Simulation summary

[GGA-PBEsol] Ga6AlP3As4 [R3m], +1.5% uniaxial strain along [11-20]: me* = 0.16 m_e